DFT results

Ti-Ag-Al compound TiAgAl in P63/mmc, constrained to the TiPdAl lattice by r2SCAN+rVV10 => electronic DOS in a window of about ±0.2 eV centered on the Fermi energy 0.754 states/eV per atom